At the r2SCAN+U level, BaMgNi3O8 in R-3m, rhombohedral shows a density ρ of 4.36 g/cc and a signed distance to the hull of all other phases (positive above) of 54 meV atom⁻¹. According to DFT-r2SCAN, NaPSr in P-62m, hexagonal has a calculated band gap Eg of 1.78 eV.